Crystal	Functional	Remark	ΔE of reaction with adsorbates at infinite separation [eV]
decomposition of surface-bound Pt(CH3)2 to surface-bound Pt(CH2)(CH3) and hydrogen adatom on Pt(111)	RPBE//rev-vdW-DF2	this method puts whole depositions too far uphill	-0.09